[DFT (r2SCAN)] BiCmO2Cl2 [P4mm]: average volume per atom = 18.4 Å3/atom
[DFT (r2SCAN)] Ca2AgGa12 [P4/nbm]: average volume per atom = 19.7 Å3/atom
[r²SCAN+rVV10] CrNb2Te6 [C2/m]: average volume per atom = 26.9 Å3/atom
[r²SCAN+U+rVV10] RbCdCo2Br8 [R-3]: average volume per atom = 29.8 Å3/atom
[r²SCAN+U] AgPuF6 [R-3]: average volume per atom = 18.4 Å3/atom
[r²SCAN+U+rVV10] KNaFe2Br6 [C2/c]: average volume per atom = 30.5 Å3/atom
[DFT (r2SCAN)] IrPd2Bi4 [C2/m]: average volume per atom = 24.1 Å3/atom
[DFT (r2SCAN)] Y2UPuP4 [P2/m]: average volume per atom = 23.2 Å3/atom
[DFT (r2SCAN)] W2Si [Fddd]: average volume per atom = 14.4 Å3/atom
[r²SCAN+rVV10] C11H19NO [P-1]: average volume per atom = 8.2 Å3/atom
[DFT (r2SCAN)] CaLaPtCu [F-43m]: average volume per atom = 22.8 Å3/atom
[DFT (r2SCAN)] La2ScS3 [P-3m1]: average volume per atom = 22.7 Å3/atom
[r²SCAN+rVV10] LaMgSb3 [Pbcm]: average volume per atom = 27.8 Å3/atom
[r²SCAN+U+rVV10] CeFeBr6 [P-31m]: average volume per atom = 31.8 Å3/atom
[r²SCAN+rVV10] Ni2FeSe3 [P21/m]: average volume per atom = 17.9 Å3/atom
[DFT (r2SCAN)] Ba2RhAu3In4 [P-4m2]: average volume per atom = 25.6 Å3/atom